DFT results

amorphous In-Ga-Zn oxide (In:Ga:Zn = 3:1:1), O atom (bonded to 1 In, 1 Ga and 1 Zn at 1.82 to 2.16 Å), defect-free, quenched sample 5
functional: DFT (r2SCAN)
remark: such values missed their lab check; a learned potential made the glass; the sign means little, as η is near 1
quadrupole coupling C_Q of ¹⁷O: 5.41 MHz
field-gradient asymmetry η: 0.99

amorphous In-Ga oxide (In:Ga = 2:1), O atom (bonded to 1 In and 2 Ga; 2.87 Å from the defect) at an O vacancy holding two H (charge +2; as one H on metal and a hydroxyl; the missing O was bonded to 2 In and 2 Ga; nearest metals Ga at 1.9 Å, In at 2.2 Å, In at 2.3 Å, Ga at 3.3 Å and Ga at 3.5 Å)
functional: DFT (r2SCAN)
remark: such values missed their lab check; a learned potential made the glass
quadrupole coupling C_Q of ¹⁷O: 5.21 MHz
field-gradient asymmetry η: 0.72